Calculated properties

Compound & Space group & Functional & W–neighbour distance averaged over the 4 closest atoms [angstrom] \\
\hline
triclinic ordered Cu$_{2}$Mo$_{1.5}$W$_{0.5}$O$_{7}$ & P1, #1 & r2SCAN & 1.851 \\